* Sr2YbNbO6 (P21/c): r²SCAN+rVV10 enthalpy of formation -3.36 eV/atom
* rock-salt potassium hydride: r²SCANh enthalpy of formation -0.29 eV/atom; vs measured: formation enthalpy -57.72 kJ/mol (298 K)